When the (11-20) surface of Ga2AlSb3 (P3m1, trigonal) (film 8.6 angstroms in thickness) is calculated with r²SCAN, the ionization potential (IP) is 4.83 eV.
We ran LAK on the (001) surface of Sc2AlN3 (C2/m, monoclinic) (film 17.7 angstroms in thickness) and found that its calculated band gap is 1.23 eV.